Computed values

β-Si3N4(0001) with 6.0 NH2 and 6.0 NH per nm², reaction N-H* + N-Si(NH2)3* → (N)2Si(NH2)2* + NH3 (condensation; following N-H* + SiCl4 → N-SiCl3* + HCl and then N-SiCl3* + NH3 → N-SiCl2(NH2)* + HCl and then N-SiCl2(NH2)* + NH3 → N-SiCl(NH2)2* + HCl and then N-SiCl(NH2)2* + NH3 → N-Si(NH2)3* + HCl; the grafted Si is bonded to one NH of the surface), 1.50 nm² cell
functional: rev-vdW-DF2//r2SCAN+rVV10
remark: not checked against measurements; a higher saddle may lie on the way; the by-product is still bonded
reverse activation barrier Ea,r with respect to the adsorbed products: 0.39 eV

(101) face of α-cristobalite (SiO2) bearing 4.9 single silanols (≡Si–OH) per square nanometre, reaction Mg-O-H* + SiMe3(NMe2) → Mg-O-SiMe3* + HNMe2 (next cycle's ligand exchange; following O-H* + MgCp2 → O-Mg(C5H5)* + CpH and then O-Mg(C5H5)* + H2O → O-Mg(OH)* + CpH; the grafted Mg is bonded to two O and one OH of the surface), in-plane supercell area of 1.63 nm²
functional: rev-vdW-DF2//r2SCAN+rVV10
remark: r2SCAN+rVV10 missed its lab check on barriers; a higher saddle may lie on the way; other bonds change too; the reference surface relaxed to a lower form; the saddle covers only part of the step; the starting fragment isn't quite the equation's
reverse activation barrier Ea,r with respect to the adsorbed products: 1.21 eV
overall activation energy (maximum energy increase from any state to any later state, including desorption): 0.95 eV